Simulation summary

C4H5BrN2O (P-1) (at 2 GPa) was studied in HISS, where its calculated minimum vertical band gap equals 5.263 eV.

Within HSE06+D3, C₂₈H₁₀F₈Te₄ (#14) is found to have a calculated minimum vertical band gap of 2.038 eV and a directional harmonic mean hole mass ⟨1/mh*⟩⁻¹ of 1.860 mₑ.